First-principles data

Calculations on acetylacetone (enol) adsorbed on bare W(110) (coverage 0.88 × 10¹⁴ cm⁻², molecular state) with r2SCAN+rVV10 yield a length of the shortest adsorbate-to-surface C-W bond of 2.20 Å, a length of the shortest adsorbate-to-surface O-W bond of 2.01 Å, a length of the shortest adsorbate-to-surface H-W bond of 2.04 Å, a maximum adsorption-induced C–O bond length change of 0.151 Å, a largest change in carbon-carbon bond length on adsorption of 0.091 Å and a maximum adsorption-induced C–H bond length change of 0.059 Å.